DFT results

We ran rev-vdW-DF2 on SiH2 adsorbed on Si-terminated CoSi2(111) and found that its closest Si(ads)–Co(surf) contact is 2.29 Å, its nearest-neighbour distance from adsorbate Si to surface Si is 2.37 Å and its d(Si–H) in the adsorbate is 1.50 Å. We ran rev-vdW-DF2 on SiCl2F adsorbed on Co/Si-terminated CoSi(100) and found that its closest Si(ads)–Co(surf) contact is 2.22 Å, its closest Cl(ads)–Co(surf) contact is 2.38 Å, its d(F–Si) in the adsorbate is 1.61 Å and its r_max(Si–Cl), adsorbate-internal bonds is 2.27 Å. We ran rev-vdW-DF2 on SiH2Cl2 on clean Co(0001) (coverage 1.19 per nm², reacted: split into SiCl2 (on Co) and 2 × H (on Co), 2 Si-H bonds opened) and found that its shortest bond length between an Si atom of the adsorbate and an Co atom of the surface is 2.20 Å.